Calculated properties

We ran r2SCAN meta-GGA on LaMn3Ge2 in P63/mmc (remark: doubtful) and found that its formation energy is -0.4 eV per atom.
When TaRuPd2 in P4/mmm is calculated with HSE06 hybrid DFT, the density of states within about 0.4 eV of the Fermi level is 0.491 states/eV per atom.
We ran GGA-PBEsol on the F_{O} defect (2-fold site) in Rb3NaRu2O8 in P-3m1 (site fraction 1/24) and found that its lattice constant a is 6.075 Å, its lattice constant c is 7.845 Å, its mean distance from the doped site to its nearest neighbour is 2.009 Å and its change in volume per atom is 0.633 %.
When the V_{Pd}[0] defect (site 2 of 5) in ZrTiPd14 in P4/mmm (calculated in a cell of 32 atoms) is calculated with GGA-PBEsol, the density of states within about 0.4 eV of the Fermi level is 0.987 states/eV per atom.
When Ba3SrSn2Te6 in P1 is calculated with HSE06 hybrid DFT (remark: doubtful: the cells may differ in a second way, such as a distortion that only some of them made, so their differences needn't come from the stated change), the energy of mixing from Ba2SnTe3 and Sr2SnTe3 in the C2/c structure is 2.022 meV/atom.
When Cs3KV4N8 in P-4m2 is calculated with GGA-PBEsol, the energy of mixing from CsVN2 and KVN2 in the Fd-3m structure is -1.161 meV/atom.
When an atomically thin sheet of ZrTi2Sn2S10 in C2/m (1-layer) is calculated with MACE-MPA-0+D3(BJ) (machine-learned potential), the cleavage energy is 0.5 J/m².
When rutile NiF2 in P42/mnm is calculated with r2SCAN meta-GGA, the calculated widest gap near the Fermi level is 3.033 eV and the calculated gap between filled and empty levels is 3.033 eV. When it is measured, the band gap is 9.0 eV.
We ran r2SCAN meta-GGA on the (010) surface of ScBiSe3 in P21/m (7.9 Å film) and found that its ionization energy is 5.8 eV.
We ran WC on Pd substituting for Cu in MgPtCuIn in F-43m (1 in 8) (remark: doubtful: it includes the strain energy of another functional's geometry) and found that its substitution energy is -1.1 eV.
When the (11-20) surface of Ti2CoNi2Si4 in P3m1 (thickness t = 3.8 Å) is calculated with HSE06 hybrid DFT, the work function is 4.2 eV.
We ran MACE-MPA-0 (machine-learned potential) on a neutral Zn vacancy (site 1 of 2) in Mg3Zn4O7 in C2/m (42-atom cell, from the pure elements) and found that its formation energy is 2.3 eV.
We ran GGA-PBEsol on the Ga_{Al} defect (next to 12 Ti) in Ti8Al3 in C2/m (site fraction 1/9) and found that its density of states within about 0.4 eV of the Fermi level is 1.065 states/eV per atom.
When a neutral Zn vacancy in MgPd2Zn in I4/mmm (32-atom cell) is calculated with r2SCAN meta-GGA, the mean outward shift of the defect site's first shell of neighbours is -0.012 Å and the largest shift of a host atom is 0.108 Å.
When a (110) film of Ir2Co (about 9 Å thick ({100} on the underlying cubic axes)) is calculated with rev-vdW-DF2, the work function is 5.6 eV.
When the (001) surface of CuGaOS in P21/c (14.7 Å film) is calculated with DFT-LDA (remark: doubtful: it includes the strain energy of another functional's geometry), the surface energy is 0.8 J/m².
We ran MS-PBEl on the (11-20) surface of SrGa2Si2 in P-3m1 (thickness t = 8.4 Å) (remark: doubtful: it includes the strain energy of another functional's geometry) and found that its surface energy is 0.6 J/m².
We ran HSE06 hybrid DFT on the (11-20) surface of Cd2ZnSSe2 in P3m1 (thickness t = 6.2 Å) and found that its mean distance to the nearest neighbour is 2.452 Å, its distance between the film's outermost nuclei is 4.708 Å and its shortest distance between two atoms is 2.263 Å.
We ran HSE06 hybrid DFT on the (100) surface of BaIrNiSi2 in I-4m2 (thickness t = 8.0 Å) and found that its work function is 3.2 eV.
When an atomically thin sheet of ThOI2 in R3m (1-layer) is calculated with TASK, the electron affinity is 3.6 eV.
When HfTiN2 in C2/m is calculated with PET-OMat-S (machine-learned potential) (remark: without LO-TO splitting), the highest zone-center phonon is 598 cm⁻¹.
When the (001) surface of Fe2Pt in I41/amd (5.6 Å film) is calculated with MACE-MPA-0 (machine-learned potential), the surface energy is 1.8 J/m².
We ran r2SCAN meta-GGA on the (010) surface of Lu2Pt in Pnma (thickness t = 9.2 Å) and found that its mean distance to the nearest neighbour is 2.723 Å, its distance between the film's outermost nuclei is 7.395 Å and its shortest distance between two atoms is 2.700 Å.
We ran HSE06 hybrid DFT on a neutral H interstitial in La2Sc2In2O in I4/mmm (35-atom cell) and found that its density of states within about 0.4 eV of the Fermi level is 0.295 states/eV per atom.
We ran r2SCAN meta-GGA on the C_{Se} defect in Ti5Se4 in I4/m (site fraction 1/12) and found that its density of states within about 0.4 eV of the Fermi level is 0.765 states/eV per atom.
When AlSnO3 in P-31m is calculated with DFT-LDA, the calculated smallest direct gap is 2.165 eV.
When the (001) surface of Ti3Cu2Al4 in C2/m (13.5 Å film) is calculated with r2SCAN+rVV10, the calculated band gap is 0.0 eV.
We ran HSE06 hybrid DFT on Na2Ti6O13 in P-1 and found that its calculated widest gap near the Fermi level is 4.652 eV and its calculated gap between filled and empty levels is 4.652 eV. In experiments on Na2Ti6O13 (C2/m), the band gap is 3.5 eV (powder).
We ran r2SCAN meta-GGA on the Mg_{Pt}[0] defect (next to 2 Mg and 10 Pt) in MgPt3 in Cmmm (calculated in a cell of 32 atoms) and found that its mean outward shift of the defect site's first shell of neighbours is -0.003 Å and its largest shift of a host atom is 0.085 Å.
When the (100) surface of Pd3Au in I4/mmm (thickness t = 7.9 Å) is calculated with HSE06 hybrid DFT, the calculated band gap is 0.0 eV.
When the As_{i}[0] defect in Ga3BN2As2 in Cm (32-atom host supercell, chemical potentials taken from the elemental phases) is calculated with GGA-PBEsol, the formation energy is 2.8 eV.
When a sheet of SrThBr6 is calculated with GGA-PBEsol, the ionization energy is 6.6 eV.